{"formula": "Au5 Ga2 La1 Sn1", "sg": "P4/mmm, No. 123", "case": "neutral Au-site vacancy (V_Au) (8-fold site), 36-atom cell, from the pure elements", "xc": "AM05", "remark": "doubtful: it includes the strain energy of another functional's geometry", "formation energy [eV]": 1.20}